1. a-InGaZnO (In:Ga:Zn = 1:2:1), Ga atom (bonded to 4 O at 1.84 to 1.87 Å) (the higher in coupling of 2 such), defect-free quenched configuration #7: r2SCAN (remark: such values missed their lab check; a learned potential made the glass) nuclear quadrupole coupling constant C_Q of ⁷¹Ga 11.3 MHz, asymmetry ηQ of the quadrupole coupling tensor 0.46
2. amorphous Ga-Zn oxide (Ga:Zn = 2:1), Ga atom (bonded to 4 O; 3.12 Å from the defect) at interstitial H (charge -1; as a hydroxyl; nearest metals Ga at 2.4 Å, Ga at 2.6 Å, Ga at 2.9 Å, Zn at 3.0 Å and Ga at 3.1 Å): HSE06 on r²SCAN geometries (remark: such values missed their lab check; a learned potential made the glass; metals trap two of the electrons; the sign means little, as η is near 1) nuclear quadrupole coupling constant C_Q of ⁷¹Ga 16.5 MHz
3. amorphous In-Ga-Zn oxide (In:Ga:Zn = 1:4:1), Ga atom (bonded to 4 O; 3.89 Å from the defect) at an O vacancy (charge 0; the missing O was bonded to 3 Ga; nearest metals Ga at 1.2 Å, Ga at 1.7 Å, Ga at 3.0 Å, Zn at 3.1 Å and Ga at 3.5 Å): r2SCAN (remark: such values missed their lab check; a learned potential made the glass) nuclear quadrupole coupling constant C_Q of ⁷¹Ga -12.0 MHz, asymmetry ηQ of the quadrupole coupling tensor 0.69
4. a-In-Ga-O (cation ratio In:Ga = 1:5), Ga atom (bonded to 4 O at 1.83 to 1.88 Å) (the lower in coupling of 2 such), defect-free quenched configuration #6: r2SCAN (remark: such values missed their lab check; a learned potential made the glass) nuclear quadrupole coupling constant C_Q of ⁷¹Ga 12.9 MHz, asymmetry ηQ of the quadrupole coupling tensor 0.77
5. a-Ga-Zn-O (cation ratio Ga:Zn = 5:1), Ga atom (bonded to 4 O at 1.81 to 1.86 Å) (the lower in coupling of 2 such), defect-free quenched configuration #4: HSE06 on r²SCAN geometries (remark: such values missed their lab check; a learned potential made the glass) nuclear quadrupole coupling constant C_Q of ⁷¹Ga -22.2 MHz
6. a-InGaZnO (In:Ga:Zn = 10:1:1), Ga atom (neighbours O at 1.85, 1.85, 2.03 and 2.13 Å; H at 1.64 Å; nearest metal In at 3.03 Å; 1.64 Å from the defect) at an O vacancy holding one H (charge +1; as H on metal; the missing O was bonded to 3 In and 1 Ga; nearest metals Ga at 1.8 Å, In at 2.2 Å, In at 2.5 Å, In at 2.8 Å and In at 3.6 Å): HSE06 on r²SCAN geometries (remark: such values missed their lab check; a learned potential made the glass; the structure isn't a minimum in HSE06) nuclear quadrupole coupling constant C_Q of ⁷¹Ga 17.5 MHz, asymmetry ηQ of the quadrupole coupling tensor 0.49
7. amorphous InGaZnO4 of low density (5.24 g/cm³), Ga atom (bonded to 4 O; 3.56 Å from the defect) at interstitial H (charge +1; as a hydroxyl; nearest metals Ga at 2.4 Å, Ga at 2.6 Å, In at 2.8 Å, In at 3.1 Å and Zn at 3.3 Å): r2SCAN (remark: such values missed their lab check; a learned potential made the glass; includes a lasting rearrangement of the glass) nuclear quadrupole coupling constant C_Q of ⁷¹Ga -6.5 MHz, asymmetry ηQ of the quadrupole coupling tensor 0.73
8. a-InGaZnO (In:Ga:Zn = 2:3:1), Ga atom (bonded to 4 O; 3.13 Å from the defect) at interstitial H (charge -1; as a hydroxyl; nearest metals Ga at 2.5 Å, In at 2.7 Å, Ga at 2.9 Å, In at 2.9 Å and Ga at 3.1 Å): r2SCAN (remark: such values missed their lab check; a learned potential made the glass; metals trap two of the electrons, and in HSE06 such forms are almost never as stable as charge +1) nuclear quadrupole coupling constant C_Q of ⁷¹Ga 20.0 MHz, asymmetry ηQ of the quadrupole coupling tensor 0.65
9. amorphous In-Ga-Zn oxide (In:Ga:Zn = 3:1:1), Ga atom (with a share of the trapped electrons; neighbours O at 1.86, 1.93 and 1.93 Å; nearest metal Ga at 2.45 Å; 2.62 Å from the defect) at interstitial H (charge -1; as a hydroxyl; nearest metals Zn at 2.5 Å, In at 2.6 Å, In at 2.6 Å, Ga at 2.6 Å and In at 2.9 Å): r2SCAN (remark: such values missed their lab check; a learned potential made the glass; metals trap two of the electrons, and in HSE06 such forms are almost never as stable as charge +1; includes a lasting rearrangement of the glass) nuclear quadrupole coupling constant C_Q of ⁷¹Ga -33.7 MHz, asymmetry ηQ of the quadrupole coupling tensor 0.34
10. a-In-Ga-O (cation ratio In:Ga = 1:2), Ga atom (bonded to 5 O at 1.84 to 2.20 Å), defect-free quenched configuration #4: r2SCAN (remark: such values missed their lab check; a learned potential made the glass) nuclear quadrupole coupling constant C_Q of ⁷¹Ga 17.6 MHz, asymmetry ηQ of the quadrupole coupling tensor 0.84
11. a-InGaZnO (In:Ga:Zn = 1:1:2), Ga atom (bonded to 4 O at 1.81 to 1.86 Å), defect-free quenched configuration #7: HSE06 on r²SCAN geometries (remark: such values missed their lab check; a learned potential made the glass) nuclear quadrupole coupling constant C_Q of ⁷¹Ga 10.0 MHz
12. a-InGaZnO (In:Ga:Zn = 3:2:1), Ga atom (bonded to 4 O; 3.63 Å from the defect) at an O vacancy holding one H (charge -1; as H on metal; the missing O was bonded to 2 In, 1 Ga and 1 Zn; nearest metals Ga at 1.6 Å, In at 2.1 Å, In at 2.2 Å, Zn at 2.9 Å and Zn at 3.0 Å): r2SCAN (remark: such values missed their lab check; a learned potential made the glass; it may ionize in a larger cell; metals trap two of the electrons, and in HSE06 such forms are almost never as stable as charge +1) nuclear quadrupole coupling constant C_Q of ⁷¹Ga -10.4 MHz, asymmetry ηQ of the quadrupole coupling tensor 0.18
13. a-InGaZnO (In:Ga:Zn = 1:3:2), Ga atom (bonded to 5 O; 2.71 Å from the defect) at interstitial H (charge -1; as a hydroxyl; nearest metals Ga at 2.4 Å, Ga at 2.7 Å, Ga at 2.7 Å, In at 2.7 Å and In at 2.8 Å): r2SCAN (remark: such values missed their lab check; a learned potential made the glass; metals trap two of the electrons, and in HSE06 such forms are almost never as stable as charge +1) nuclear quadrupole coupling constant C_Q of ⁷¹Ga 11.0 MHz, asymmetry ηQ of the quadrupole coupling tensor 0.45
14. amorphous In-Ga-Zn oxide (In:Ga:Zn = 1:3:6), Ga atom (bonded to 4 O; 3.59 Å from the defect) at interstitial H (charge -1; as H on metal; nearest metals Zn at 1.7 Å, Zn at 1.7 Å, Ga at 2.9 Å, Zn at 3.1 Å and Ga at 3.4 Å): HSE06 on r²SCAN geometries (remark: such values missed their lab check; a learned potential made the glass; usually not the lowest form at this charge) nuclear quadrupole coupling constant C_Q of ⁷¹Ga 14.1 MHz
15. a-Ga-Zn-O (cation ratio Ga:Zn = 1:1), Ga atom (bonded to 5 O; 3.78 Å from the defect) at an O vacancy holding one H (charge +1; as H on metal; the missing O was bonded to 2 Ga and 1 Zn; nearest metals Ga at 1.8 Å, Ga at 2.7 Å, Zn at 3.0 Å, Zn at 3.5 Å and Ga at 3.6 Å): HSE06 on r²SCAN geometries (remark: such values missed their lab check; a learned potential made the glass) nuclear quadrupole coupling constant C_Q of ⁷¹Ga -20.7 MHz
16. a-Ga-Zn-O (cation ratio Ga:Zn = 1:2), Ga atom (neighbours O at 1.75, 1.78 and 1.80 Å; nearest metal Zn at 3.12 Å; 2.46 Å from the defect) at an O vacancy (charge +2; the missing O was bonded to 1 Ga and 2 Zn; nearest metals Zn at 2.1 Å, Zn at 2.1 Å, Ga at 2.5 Å, Zn at 2.9 Å and Zn at 3.3 Å): HSE06 on r²SCAN geometries (remark: such values missed their lab check; a learned potential made the glass; includes a lasting rearrangement of the glass) nuclear quadrupole coupling constant C_Q of ⁷¹Ga 67.1 MHz, asymmetry ηQ of the quadrupole coupling tensor 0.26
17. a-InGaZnO (In:Ga:Zn = 4:2:3), Ga atom (bonded to 4 O; 3.04 Å from the defect) at an O vacancy with one H 2.2 Å away (charge -1; as H on metal; the missing O was bonded to 1 In, 1 Ga and 2 Zn; the metals nearest to the vacant site are Zn at 1.4 Å, Ga at 1.5 Å, Zn at 2.0 Å, In at 2.4 Å and Zn at 3.4 Å): r2SCAN (remark: such values missed their lab check; a learned potential made the glass; it may ionize in a larger cell; metals trap two of the electrons, and in HSE06 such forms are almost never as stable as charge +1) nuclear quadrupole coupling constant C_Q of ⁷¹Ga -16.6 MHz, asymmetry ηQ of the quadrupole coupling tensor 0.69
18. Ga₂O₃ in the amorphous phase, Ga atom (bonded to 4 O; to 5 O without the defect; 2.47 Å from the defect) at an O vacancy (charge 0; the missing O was bonded to 4 Ga; nearest metals Ga at 1.2 Å, Ga at 1.7 Å, Ga at 2.2 Å, Ga at 2.5 Å and Ga at 3.5 Å): r2SCAN (remark: such values missed their lab check; a learned potential made the glass) nuclear quadrupole coupling constant C_Q of ⁷¹Ga -22.5 MHz, asymmetry ηQ of the quadrupole coupling tensor 0.64
19. amorphous Ga-Zn oxide (Ga:Zn = 1:5), Ga atom (bonded to 4 O; 3.30 Å from the defect) at interstitial H (charge -1; as H on metal; nearest metals Zn at 1.6 Å, Zn at 1.7 Å, Zn at 2.8 Å, Zn at 3.1 Å and Zn at 3.2 Å): LAK on r²SCAN geometries (remark: such values missed their lab check; a learned potential made the glass; usually not the lowest form at this charge; includes a lasting rearrangement of the glass) nuclear quadrupole coupling constant C_Q of ⁷¹Ga 12.4 MHz
20. a-InGaZnO (In:Ga:Zn = 2:1:1), Ga atom (bonded to 5 O; 2.67 Å from the defect) at interstitial H (charge -1; as a hydroxyl; nearest metals Zn at 2.6 Å, Ga at 2.7 Å, In at 2.7 Å, In at 2.7 Å and Zn at 3.1 Å): HSE06 on r²SCAN geometries (remark: such values missed their lab check; a learned potential made the glass; it may ionize in a larger cell; metals trap two of the electrons, and in HSE06 such forms are almost never as stable as charge +1) nuclear quadrupole coupling constant C_Q of ⁷¹Ga 15.0 MHz
21. a-In-Ga-O (cation ratio In:Ga = 1:1), Ga atom (bonded to 4 O; 3.43 Å from the defect) at an O vacancy holding two H (charge +2; as one H on metal and a hydroxyl; the missing O was bonded to 3 Ga; nearest metals Ga at 1.9 Å, Ga at 2.0 Å, Ga at 2.4 Å, In at 3.3 Å and Ga at 3.3 Å): r2SCAN (remark: such values missed their lab check; a learned potential made the glass; the sign means little, as η is near 1) nuclear quadrupole coupling constant C_Q of ⁷¹Ga -21.6 MHz, asymmetry ηQ of the quadrupole coupling tensor 0.91
22. a-InGaZnO (In:Ga:Zn = 4:1:1), Ga atom (neighbours O at 1.80, 1.85 and 1.89 Å; H at 1.64 Å; nearest metal In at 3.36 Å; 1.64 Å from the defect) at interstitial H (charge -1; as H on metal; nearest metals Ga at 1.6 Å, In at 2.0 Å, In at 3.1 Å, In at 3.3 Å and In at 3.4 Å): LAK on r²SCAN geometries (remark: such values missed their lab check; a learned potential made the glass; usually not the lowest form at this charge; includes a lasting rearrangement of the glass; the sign means little, as η is near 1) nuclear quadrupole coupling constant C_Q of ⁷¹Ga 12.1 MHz, asymmetry ηQ of the quadrupole coupling tensor 0.96
23. a-InGaZnO (In:Ga:Zn = 5:1:6), Ga atom (bonded to 4 O; 2.79 Å from the defect) at interstitial H (charge -1; as a hydroxyl; nearest metals Zn at 2.6 Å, In at 2.7 Å, Ga at 2.8 Å, Zn at 2.8 Å and In at 2.8 Å): HSE06 on r²SCAN geometries (remark: such values missed their lab check; a learned potential made the glass; it may ionize in a larger cell; metals trap two of the electrons, and in HSE06 such forms are almost never as stable as charge +1) nuclear quadrupole coupling constant C_Q of ⁷¹Ga -6.0 MHz